Calculated properties

Nb₂AsP [Cm], -1.5% uniaxial strain along [100]
functional: PET-MAD-S 1.6 (machine-learned potential)
strain energy: 1.991 meV per atom
σ_uniaxial (tensile > 0): -2.640 GPa